At the r2SCAN on r2SCAN+rVV10 geometries level, a vacuum-separated ZrO2 (001) slab containing 6 cation planes and constructed from the non-centrosymmetric orthorhombic structure (space group Pca2_1) (polar axis c, with 1 × (O replaced by N on the positive face and O replaced by F on the negative face) per 27 Å² cell) (remark: not checked against measurements; rough, as the bare film leaves this phase) shows an energy change from the bare film (per pair of charges put on the faces, taking up HF and NH3 and giving off H2O, negative if favorable) of 1.965 eV. At the LDA on r2SCAN+rVV10 geometries level, a freestanding polar orthorhombic (Pmn2_1) HfO2 (101) slab with 6 cation layers (indexed on a 3.4 × 5.1 × 3.8 Å cell, with 1 × (OH⁻ added on the positive face and H⁺ added on the negative face) per 26 Å² cell, faces named by its polarization as cut) (remark: not checked against measurements; the film left that phase as it relaxed, and what it became depends on the search; rough, as the bare film leaves this phase) shows a formation energy per pair of surface charges from the clean film and H2O (negative when energetically favoured) of -0.844 eV. According to LDA on r2SCAN+rVV10 geometries, a vacuum-separated Hf0.5Zr0.5O2 (011) slab containing 8 cation planes and constructed from the non-centrosymmetric orthorhombic structure (space group Pca2_1) (polar axis c, Hf and Zr in alternate planes, with 2 H2O taken up on each face and 1 × (H⁺ taken off on the positive face and H⁺ added on the negative face) per 37 Å² cell) (remark: not checked against measurements; rough, as the bare film leaves this phase) has a H2O adsorption energy per cell relative to the bare film (negative = favorable) of -6.382 eV.